transition-state theory on rev-vdW-DF2//r²SCAN+rVV10 (no better than guessing on published processes) gives the initial uptake of tricarbonyl(1,3-cyclohexadiene)ruthenium after the inhibitor acetylacetone (enol) (100 Pa; a layer with a one-molecule gap in each cell wherever it stays) on bare TiN(100) versus amorphous SiO2 with 4.1 OH per nm² (precursor at 10 Pa) (remark: this method missed its lab check on sticking probabilities; first steps on ideal surfaces, not a film's selectivity; one patch of a glass that a learned potential made; the limits are for a further step that takes 1 s or no time; the slab has a lower form; this approach missed its lab check on selectivity; uptake on SiO2 may be too low; uptake on TiN(100) may be too low) a lower limit of log10 of the uptake rate on TiN(100) over that on SiO$_2$ at 150 °C of -22.8, a lower limit of log10 of the uptake rate on TiN(100) over that on SiO$_2$ at 250 °C of -18.5, a lower limit of log10 of the uptake rate on TiN(100) over that on SiO$_2$ at 350 °C of -15.6, an upper end of the estimated range of log10 of the TiN(100)-to-SiO$_2$ uptake rate ratio at 150 °C of -13.5, an upper end of the estimated range of log10 of the TiN(100)-to-SiO$_2$ uptake rate ratio at 250 °C of -9.1 and an upper end of the estimated range of log10 of the TiN(100)-to-SiO$_2$ uptake rate ratio at 350 °C of -7.9.